Calculated properties

R-3m RbHoS2(0001) on Fm-3m MgO(100) was studied in r2SCAN+rVV10 with HSE06 band edges (remark: 4f levels left out), where its valence band discontinuity ΔE$_v$ (positive if higher in RbHoS$_2$) equals 3.94 eV and its conduction band discontinuity ΔE$_c$ (positive if higher in RbHoS$_2$) equals 0.405 eV.
calcium lead titanium oxide (Ca$_2$PbTiO$_6$) (space group No. 14) was studied in r2SCAN, where its ε$_{elec}$ from r2SCAN equals 5.32.
MgF$_2$ (100) [P4$_2$/mnm]/Ba$_3$W$_2$O$_9$ (11$\bar{2}$3) [R$\bar{3}$c], coincidence cell 2 was studied in r2SCAN+rVV10 with HSE06 band edges, where its valence band discontinuity ΔE$_v$ (positive if higher in MgF$_2$) equals -3.06 eV and its conduction band discontinuity ΔE$_c$ (positive if higher in MgF$_2$) equals 1.65 eV.
Within r2SCAN+rVV10, a HfO$_2$ (001) [P4$_2$/nmc]/Pb$_2$ZrTiO$_6$ (110) [I4mm] [perovskite (100)] junction is found to have a work of separation (WoS) of 1.69 J m⁻², a shortest nearest-neighbor distance across the interface of 1.91 Å and an interface dipole potential step ΔV of 1.27 eV.
Within r2SCAN, a Ca/GaP (001) Schottky junction is found to have an interface energy E$_{int}$ of -2.74 J m⁻².
a Ti$_5$Si$_3$/InP (001) Schottky junction was studied in r2SCAN, where its interface energy E$_{int}$ equals 0.0866 J m⁻².
Within r2SCAN+rVV10 with HSE06 band edges, MoSe$_2$ (0001) [P6$_3$/mmc]/NaN$_3$ (01$\bar{1}$2) [R$\bar{3}$m] is found to have a valence band discontinuity ΔE$_v$ (positive if higher in MoSe$_2$) of 0.688 eV and a conduction band discontinuity ΔE$_c$ (positive if higher in MoSe$_2$) of -3.15 eV.
Xe (100) [Fm$\bar{3}$m]/RuTe$_2$ (100) [Pa$\bar{3}$] was studied in r2SCAN+rVV10 with HSE06 band edges, where its valence band discontinuity ΔE$_v$ (positive if higher in Xe) equals -3.03 eV and its conduction band discontinuity ΔE$_c$ (positive if higher in Xe) equals 3.24 eV.